Calculated properties

crystal; space group; case; method; max. long-lived d moment (PM state) [μB]; largest instantaneous d-shell magnetic moment [μB]
tetragonal CoNi4; I4/m, tetragonal; (001) surface, film 5.2 angstroms in thickness; PBEsol+DMFT; 1.792; 1.923
orthorhombic CaCuO2; Cmmm, orthorhombic; neutral Ca-site vacancy, periodic cell with 32 atoms; PBEsol+DMFT; 0.676; 0.941